First-principles data

Cr-Al compound Cr4Al3 [I4/mmm], -1.6% (001) biaxial strain by TASK (remark: doubtful) → density of states within about 0.2 eV of the Fermi energy 0.316 states/eV per atom, degree of spin polarisation around EF 32.21 %, largest single-site spin moment (m_max) 3.045 μ_B
Y-Co-Al-Ga compound YCoAlGa [Cmc2_1] by AM05 → density of states within about 0.2 eV of the Fermi energy 0.778 states/eV per atom
Sc-Rh-Pt-Sn compound ScRhPtSn [I-4m2] by PBEsol → atomic volume 16.6 Å³ per atom
Os-Rh-Pt-Ni compound OsRhPtNi [Pmmm] by rSCAN → density of states within about 0.2 eV of the Fermi energy 1.374 states/eV per atom, mean Fermi velocity ⟨vF⟩ 3.274 10⁵ m/s